DFT results

Calculations on tetragonal K$_{2}$NaIrF$_{6}$ (I4/m) with DFT (r2SCAN) yield a potassium 3p occupation number per atom of 6.0, a DOS-weighted average of E − E$_{VBM}$ over occupied K 3p states of -12.95 eV, an iridium 5d occupation number per atom of 7.0, a DOS-weighted average of E − E$_{VBM}$ over occupied Ir 5d states of -1.84 eV, a fluorine 2p occupation number per atom of 5.7 and a DOS-weighted average of E − E$_{VBM}$ over occupied F 2p states of -4.91 eV.
With DFT (r2SCAN), we obtain for tetragonal CuGaAl$_{4}$ (I4$_{1}$/amd) (remark: metallic, and in good metals electrons carry most of the heat) a Pugh ratio (K/G) of 2.09, a speed of sound (longitudinal) of 6.04 km/s, a speed of sound (transverse waves) of 3.26 km/s, a mean sound speed of 3.64 km/s, a Debye temperature of 422 K and a κ$_{L}$,min of 1.1 W/m·K.
Calculations on tetragonal CaLaMgZn (P4mm) with DFT (r2SCAN) yield a Ca 3d projected DOS at the Fermi level (states/eV per Ca atom) of 0.63, a La 5d projected DOS at the Fermi level (states/eV per La atom) of 1.43, a La 4f projected DOS at the Fermi level (states/eV per La atom) of 0.15 and a Zn 3d projected DOS at the Fermi level (states/eV per Zn atom) of 0.011.
Calculations on orthorhombic HfPtGa$_{2}$ (Cmcm) with DFT (r2SCAN) yield a magnitude of e²qQ/h at the Ga site of 10.8 MHz and a highest nuclear quadrupole resonance frequency of gallium of 5.54 MHz.
Calculations on tetragonal mercury tetrathiocyanatocobaltate (I$\bar{4}$) with DFT (r2SCAN) yield an electron DOS effective mass of 5.9 mₑ, a conduction-band effective DOS at room temperature of 3.6e+20 cm⁻³, a ΔE to next CB (same spin) of 0.12 eV, an energy offset to the CBM of the other spin channel of 0.42 eV, an effective mass of a hole (m*$_{h}$) of 5.0 mₑ and a m$_{h}$* (DOS) of 5.1 mₑ.
Calculations on orthorhombic La$_{6}$AlSi$_{2}$ (Immm) with DFT (r2SCAN) yield a density of states at the Fermi energy of 0.80 per eV per atom.
With hybrid DFT (HSE06), we obtain for γ-calcium sulfate (P6$_{2}$22) a computed minimum direct band gap of 7.60 eV and a computed band-gap energy (incl. SOC) of 7.60 eV.
With DFT (r2SCAN), we obtain for Ba2Ag3Zn4Ga (P-4m2) a shear modulus G of 10.4 GPa, a Young's modulus E of 29.2 GPa, a Poisson's ratio ν of 0.40, a crystal density of 6.71 g cm⁻³, a hydrostatic bulk modulus of 50.7 GPa and a Ranganathan–Ostoja-Starzewski anisotropy index of 3.6.
With DFT (r2SCAN), we obtain for tetragonal Ti$_{9}$ZnGa$_{2}$ (P4/mmm) a bulk modulus B$_{0}$ of 112 GPa.
Calculations on monoclinic CsLiCoBr$_{4}$ (P2$_{1}$/m) with r2SCAN+U+rVV10 shifted to the HSE06 gap yield a n(0) of 1.76, a clamped-ion dielectric permittivity ε(∞) of 3.11, a 589 nm refractive index of 1.80, an optical birefringence (λ → ∞) of 0.021, a birefringence at a wavelength of 589 nm of 0.023 and a V-number of 31.
Calculations on hexagonal HfNbCAs (P6$_{3}$mc) with DFT (r2SCAN) yield an unscreened Drude ħω_p of 2.76 eV, a lowest principal unscreened plasma frequency of 2.57 eV, a lowest plasmon frequency of 20.92 eV, a solar absorptivity of the opaque material of 46 %, a luminous transmittance of a 10 nm thick film of 29 % and a width of the energy range where the principal components of Re ε differ in sign of 0.00 eV.
Calculations on orthorhombic Mg$_{6}$Ag$_{5}$Bi (Immm) with DFT (r2SCAN) yield a silver 4d occupation number per atom of 9.9, a centroid of the occupied Ag 4d PDOS (E$_{F}$ = 0) of -5.41 eV, a bismuth 6s occupation number per atom of 1.9, a centroid of the occupied Bi 6s PDOS (E$_{F}$ = 0) of -11.60 eV, a bismuth 6p occupation number per atom of 4.5 and a centroid of the occupied Bi 6p PDOS (E$_{F}$ = 0) of -3.52 eV.